Calculated properties

We ran rev-vdW-DF2 on r2SCAN+rVV10 geometries on one F atom on free-standing monolayer h-BN with a four-atom hole (one N and its three neighbours) whose 6 rim atoms are replaced by O (remark: barely checked against measurements) and found that its E_ads at the preferred site (vs. isolated atom, > 0 if bound) is 2.19 eV, its energy relative to ½ F2 (at its deepest site) is -1.01 eV and its energy relative to an adatom on the pristine sheet (at its deepest site) is -0.11 eV.